rhombohedral Ru2CoAgAl4 (R-3m, no. 166) / HSEsol / density of states within about 0.4 eV of the Fermi energy 0.296 states/eV per atom
hexagonal CuH (P63mc, no. 186), (11-20) surface plane, thickness t = 8.5 Å / HSE06 hybrid DFT / ionization potential (IP) 5.2 eV
trigonal RbCoBiCl6 (P312, no. 149), (11-20) surface plane, thickness t = 13.4 Å / r2SCAN meta-GGA / EA 4.6 eV
orthorhombic RbLiO (Pnma, no. 62), oxygen-site sulfur (S_O), 1 out of 8 / HISS / calculated maximum gap around the Fermi energy 4.307 eV / calculated HOMO-LUMO gap 4.307 eV
trigonal Y3As2Bi (P-3m1, no. 164) / r2SCAN+SOC / density of states within about 0.4 eV of the Fermi energy 0.177 states/eV per atom
tetragonal Ta2Mo (I4/mmm, no. 139), (110) surface plane, thickness t = 6.8 Å / r2SCAN+SOC / density of states within about 0.2 eV of the Fermi energy 0.991 states/eV per atom
tetragonal Cs5HBr4 (I4/mmm, no. 139), (001) surface plane, thickness t = 17.6 Å / HISS+SOC / EA 0.8 eV
tetragonal Pd5Au2Cu (I4/mmm, no. 139), palladium-site silver (Ag_Pd) (next to 4 Au and 8 Pd), 1 out of 20 / DFT (PBEsol) / substitutional energy 0.0 eV